DFT results

1. Zn_Cu in a-Cu50Zr50, mean over sites: r²SCAN (remark: this method missed its lab check; a learned potential made the glass; some hops end in hardly any well; only 1 site gave a value; sites were chosen for an easy hop of the host's atom) Q − Q_self for the vacancy hop, with Cu as the self-diffusing atom (barrier difference less binding) -0.26 eV